Calculated properties

| Formula | Symmetry | Case | Method | Result |
|---|---|---|---|---|
| alpha-diboron trioxide | P3₁21, no. 152 | - | HSE06 hybrid DFT | theoretical least direct gap 8.72 eV |
| Ac₄Sn₃ | I4̄3d, no. 220 | non-spin-polarized | r2SCAN meta-GGA | density 7.83 g/cm³; cohesive energy 4.28 eV/atom; states at Fermi level 0.024 per eV per atom |